crystal; space group; case; theory; remark; CBM depth below vacuum [eV]
Ca2MgO3; Immm; (001) surface, 19.5 Å film; r2SCAN+D4; -; 0.96
LaAuO (1 0 1) surface; P4/nmm, No. 129; 3.5 Å film; MS-PBEl; -; 2.17
K2TlBr3; Immm; (001) surface, 13.9 Å film; HSE12; -; 1.16
ZrGe2O6; P-31m; (10-10) surface, 12.7 Å film; HSEsol; -; 3.74
PbMn2Cl6; P-31m; (11-20) surface, 9.7 Å film; DFT-PBEsol; -; 4.30
Cs2CuAuBr6 (1 0 0) surface; I4/mmm, No. 139; 3.8 Å film; DFT-HSE06; -; 4.74
wurtzite AlP (11-20) surface; P6_3mc, No. 186; 7.7 Å film; DFT (LDA); -; 4.12
CdHgS2; I-42d; (110) surface, 4.1 Å film; DFT-PBEsol; -; 4.12
Mg2Zn3S3Te2 (11-20) surface; R3m, No. 160; 8.2 Å film; HSEsol; -; 3.16
La3CuO6; -; (110) thin film, about 10 Å thick (on the ordered crystal's own axes); DFT-r2SCAN; -; 4.43
Sn2PtS5Se; -; nanosheet; optB88-vdW; doubtful; 4.97
Sc2Sb2Se3Te3; Cm, No. 8; nanosheet, 2 layers; HSEsol+SOC; doubtful; 4.21
Hf2CN4; P-3m1; (11-20) surface, 5.3 Å film; HISS+SOC; -; 2.78
AsSeCl; P21/m; sheet, 2 layers; MGGAC; -; 4.99
CuCd2InSe4; Cm; (010) surface, 10.5 Å film; DFT-HSE06; -; 4.14
TaWReS6; Cm; sheet, 3 layers; rVV10; doubtful; 4.64
Ca4PbTe5; I4/mmm; (110) surface, 9.5 Å film; DFT-HSE06; -; 3.02
InAl3P3As; Cm; (010) surface, 9.9 Å film; DFT-HSE06; -; 4.29
BaCrO4 (0 0 1) surface; Cmcm, No. 63; 11.9 Å film; TASK; -; 3.98
CdO; -; (101) thin film, about 10 Å thick, with Hg for the outermost Cd; DFT-HSE06; -; 4.52
Cs2OsCl6 (1 1 1) surface; Fm-3m, No. 225; 11.7 Å film; PBEsol+SOC; -; 4.81
MgCd3S2Te2 (0 1 0) surface; Cm, No. 8; 10.9 Å film; DFT-PBEsol; -; 3.96
InSnTe; -; nanosheet; SG4; -; 4.24
ZrI2; -; substitutional bromine on the iodine site (site 1 of 2) in a sheet, 1 in 24; DFT (LDA); -; 3.95
SrPb2Te3 (11-20) surface; P-3m1, No. 164; 9.2 Å film; DFT-PBEsol; -; 3.22
ZrSe2Br2; P-1, No. 2; nanosheet, 1 layer; SCAN+rVV10; -; 4.42
LaO2; Amm2; (010) surface, 5.6 Å film; DFT-HSE06; -; 1.71
ScCuSe2 (1 0 0) surface; C2/m, No. 12; 12.5 Å film; BEEF-vdW; -; 4.29
Cd2OSe; Pnma; (100) surface, 6.0 Å film; DFT-r2SCAN; -; 4.37
Ag2BiSbSe4; Imma; (110) surface, 11.4 Å film; DFT-r2SCAN; -; 3.85
CsLiCd3O4 (0 1 0) surface; Cm, No. 8; 7.5 Å film; DFT-HSE06; -; 2.91
Li2BaGeO4 (1 0 0) surface; I-42m, No. 121; 5.4 Å film; BEEF-vdW; -; 3.10